compound  symmetry  functional  remark  formation energy per atom [eV per atom]
W3N2  R-3c  LDA  -  -0.4
Cd3S2Se  Imm2  LDA  -  -0.6
TiRu4Al3  P4/mmm  HSE06  doubtful: it includes the strain energy of another functional's geometry  -0.9
MgSrRh4  F-43m  r2SCAN+rVV10  -  -0.2
TaMoSi  Fmmm  r2SCAN+SOC  -  -0.4
VPtGa  F-43m  LDA  -  -0.4
MoPt2  Fd-3m  WC  -  0.2
NaVOBr3Cl  P1  TM  doubtful: it includes the strain energy of another functional's geometry  -1.5
Cd3Be2SSe4  R3m  vdW-DF3-opt1  -  -0.6
Cs2SI2Cl2Br2  Fmmm  PBEsol  -  -1.0
In2Al2Te5S  Cm  rVV10  -  -0.4
Cs2GeCl5I  I4mm  PET-MAD-S 1.6+D3(BJ) (machine-learned potential)  -  -1.6
MoPtCu  P-6m2  HSE06  -  -0.1
Cu2HgTiSe4  I-42m  BLYP  doubtful: it includes the strain energy of another functional's geometry  -0.5
Pt2CuGa  P4/mmm  r2SCAN+rVV10  -  -0.5
NiRhCo8  P4/m  SevenNet-0 (machine-learned potential)  -  0.0